DFT results

α-GaPO₄ (P3₁21), under biaxial strain of -2% in the (0001) plane | DFT (PBE) | mean electron effective mass: 0.51 m_e
SiO₂ (Fddd), under biaxial strain of -0.5% in the (001) plane | BLYP | mean electron effective mass: 0.66 m_e; vs experiment: SiO2 (amorphous): electron mass = 0.5 m_e (film, tunnelling effective mass, thermally grown thin oxide, Fowler-Nordheim tunnelling)
SrAl2SnO6 (I-42m), at 2 GPa | DFT (PBEsol) | mean electron effective mass: 0.32 m_e
K₅Cl₃Br₂ (R3̄m), sheared by +1.2% between the [0001] and [112̄0] axes | WC | mean electron effective mass: 0.42 m_e
3C-SiC (F4̄3m), under uniaxial strain of +2.4% in the [001] direction | GLLB-SC | mean electron effective mass: 0.31 m_e; vs experiment: unstrained SiC (zincblende, F-43m): electron mass = 0.31 m_e
Mg₂SnS₃ (P3̄m1) | DFT (PBEsol) | mean electron effective mass: 0.38 m_e
HfGe₂Si₃N₈ (Cm), +2.4% strain along the [001] axis, no transverse cell relaxation | DFT (PBEsol) | mean electron effective mass: 0.33 m_e
ScSi2NbO8 (I-4m2) | DFT (PBE) | mean electron effective mass: 2.02 m_e
SrHfSe₃ (P4mm) | DFT (PBEsol) (remark: doubtful: the gap is so narrow that the bands may be inverted) | mean electron effective mass: 0.21 m_e
MgGeN₂ (P2₁/c), under biaxial strain of +2% in the (010) plane | DFT (PBE) | mean electron effective mass: 0.22 m_e
GeTiO3 (Pm-3m) | DFT (PBEsol) (remark: doubtful) | mean electron effective mass: 0.27 m_e
LuYAl₂O₆ (I4̄2m) | DFT (PBEsol) | mean electron effective mass: 0.70 m_e
NaLiSb2Se4 (Pmm2), +1% uniaxial strain along [001] | DFT (r2SCAN) (remark: doubtful) | mean electron effective mass: 0.06 m_e
BaSrTi₂O₆ (P4/mmm), +2% strain along the [110] axis, no transverse cell relaxation | DFT (PBE) | mean electron effective mass: 0.61 m_e
trirutile ZnTa₂O₆ | DFT (PBE) | mean electron effective mass: 0.96 m_e
Ge₄SSe₂Te (Pm), under uniaxial strain of +1% in the [010] direction | GLLB-SC (remark: doubtful) | mean electron effective mass: 0.26 m_e